First-principles data

A sheet of InS (two layers, parallel, S over In) was studied in PBE+D3(BJ), where its binding energy of the two layers equals 0.284 J/m². Mg3Zn3S4Se2 (R3) (1/1 superlattice) was studied in DFT (PBEsol), where its mean electron effective mass equals 0.16 electron masses. Within DFT (PBE), Fe2CoAg (Pmmm) is found to have a volume of 13 Å³ per atom. Within DFT (PBE), SnSSe (I2_12_12_1) is found to have a volume of 33 Å³ per atom. Within HSE06@PBE, a sheet of CaCl2 (two layers, parallel, Cl over Ca) is found to have an ionization potential of 9.0 eV. AlCdC2Ni6 (P4/mmm) (1/1 superlattice) was studied in LAK, where its density of states within about 0.4 eV of the Fermi level equals 0.510 states/eV per atom. Within DFT (PBEsol), Li2TaNbO6 (R3) (1/1 superlattice) is found to have a volume of 11 Å³ per atom. A sheet of PtSSe (double layer, interlayer rotation 180°, Se–Se eclipsed across the interface) was studied in r²SCAN+rVV10, where its calculated band gap equals 1.0 eV.